Computed values

The (110) surface of rock salt zirconium mononitride (Fm-3m, cubic) (film 4.8 angstroms in thickness) was studied in PBEsol, where its surface energy equals 2.99 J/m2.
Within PBE+D3(BJ), Hf<sub>2</sub>ZrS<sub>4</sub>TeSe (Cm, monoclinic) is found to have a density of 6.035 g/cm³, a mean distance to the nearest neighbour of 2.586 Å, a lattice constant a of 6.369 Å, a lattice constant b of 11.04 Å, a lattice constant c of 6.130 Å and a β of the conventional cell of 92.22 °.
Within LDA, ZrSiC<sub>2</sub> (R3m, rhombohedral) is found to have a mean electron effective mass of 0.48 m_e.
Within PBE, Sn3SiS8 (C2) is found to have a mean electron effective mass of 0.43 m_e.
A neutral vacant W site in tungsten ruthenium nitride WRuN (P4/nmm, tetragonal) (24 atoms per supercell, pure elements as reference) was studied in r2SCAN, where its formation energy equals -1.19 eV.
The (001) surface of sanmartinite (zinc tungsten oxide) (film 10.0 angstroms in thickness) was studied in PBE, where its surface energy equals 0.76 J/m2.
Within PBEsol, Cu3Sn (P63/mmc) is found to have a density of states within about 0.2 eV of the Fermi level of 0.252 states/eV per atom.
Within SevenNet-0 (machine-learned potential), a neutral Zr vacancy in Zr3CN (R3c) (30-atom cell, from the pure elements) is found to have a formation energy of 3.66 eV.
Within PET-OMat-S (machine-learned potential), the (010) surface of VWGe<sub>2</sub>Si<sub>2</sub> (Cmmm, orthorhombic) (film 4.0 angstroms in thickness) is found to have a surface energy of 1.62 J/m2.
The (0001) surface of W-Mo compound W<sub>2</sub>Mo<sub>5</sub> (R-3m, rhombohedral) (film 19.0 angstroms in thickness) was studied in PBE, where its density of states within about 0.2 eV of the Fermi level equals 0.707 states/eV per atom.
Within PBE+D3(BJ), a sheet of TaWSe4 (C2/m) (1 layer) is found to have a cleavage energy of 0.60 J/m2.
Within PBEsol, the Co-Pd compound Co<sub>6</sub>Pd (C2/m, monoclinic) is found to have a volume of 11.1 Å³/atom.